| Formula | Symmetry | Case | Theory | Remark | (+1/0) transition level above the bulk valence band maximum for the defect in bulk material [eV] | (0/-1) transition level above the bulk valence band maximum for the defect in bulk material [eV] |
|---|---|---|---|---|---|---|
| Si | Fd-3m | Nb on Si's site at the perfect 60° dislocation, Burgers vector 1/2⟨110⟩, line along ⟨110⟩, glide plane (111), core structure: glide set, with a 5/7 ring and its core atoms paired along the line, one defect per 15.4 Å of line | r²SCAN | not checked against measurements | 0.21 | 0.39 |